GGA-PBEsol run on Sr4PbS5 (I4/mmm) (remark: without LO-TO splitting) finished: top zone-centre optical mode = 253 cm⁻¹
PET-OMat-S+D3(BJ) (machine-learned potential) run on BiRhBr₆ (bismuth rhodium bromide) (C2) (remark: without LO-TO splitting) finished: top zone-centre optical mode = 241 cm⁻¹
GGA-PBEsol run on InBN₂ (I4̄2d) (remark: without LO-TO splitting) finished: top zone-centre optical mode = 825 cm⁻¹
GGA-PBEsol run on Hf₂IrAl₃ intermetallic (P6₃/mmc) (remark: without LO-TO splitting) finished: top zone-centre optical mode = 497 cm⁻¹
GGA-PBEsol run on ScFeIrRh (F-43m) (remark: without LO-TO splitting) finished: top zone-centre optical mode = 272 cm⁻¹
GGA-PBEsol run on Zr₃AuC (zirconium gold carbide) (Cmcm) (remark: without LO-TO splitting) finished: top zone-centre optical mode = 558 cm⁻¹
GGA-PBEsol run on Zr2Ni3Sn2 (R3m) (remark: without LO-TO splitting) finished: top zone-centre optical mode = 213 cm⁻¹
rVV10 run on LiScI₄ (lithium scandium iodide) (C2/m) (remark: without LO-TO splitting) finished: top zone-centre optical mode = 262 cm⁻¹
PET-MAD-S 1.6 (machine-learned potential) run on Ba₂IrAuGe (barium iridium gold germanide) (P4/nmm) (remark: without LO-TO splitting) finished: top zone-centre optical mode = 209 cm⁻¹
GGA-PBEsol run on SrMoF6 (Fm-3m) (remark: without LO-TO splitting) finished: top zone-centre optical mode = 633 cm⁻¹
SevenNet-l3i5 (machine-learned potential) run on Pt₂SnBi intermetallic (P6̄m2) (remark: without LO-TO splitting) finished: top zone-centre optical mode = 146 cm⁻¹
SevenNet-l3i5 (machine-learned potential) run on Fe₈Al₃ intermetallic (R3̄m) (remark: without LO-TO splitting) finished: top zone-centre optical mode = 385 cm⁻¹
PET-OMAD-S (machine-learned potential) run on Hf₄Ru₃Ir intermetallic (I4/mmm) (remark: without LO-TO splitting) finished: top zone-centre optical mode = 197 cm⁻¹
GGA-PBEsol run on Sr3Rh4Zn2 (C2/m) (remark: without LO-TO splitting) finished: top zone-centre optical mode = 257 cm⁻¹
GGA-PBEsol run on La₆GeSe₅ (C2/m) (remark: without LO-TO splitting) finished: top zone-centre optical mode = 181 cm⁻¹
MACE-MPA-0 (machine-learned potential) run on ScInN₂ (scandium indium nitride) (Pmma) (remark: without LO-TO splitting) finished: top zone-centre optical mode = 538 cm⁻¹